Simulation summary

- Fm-3m Ag(100) on P21/c HfO2(11-1): r²SCAN+rVV10 with HSE06 band edges (remark: this method failed a lab check: a barrier's change between two metals on one substrate) n-type Schottky barrier height 1.63 eV, p-type Schottky barrier height 4.03 eV
- Imm2 Cu2GeTe3(010) on P63/m Ba4Ta2O9(10-10): r²SCAN+rVV10 minimum atom–atom distance between film and substrate 1.94 Å, interfacial dipole energy 1.77 eV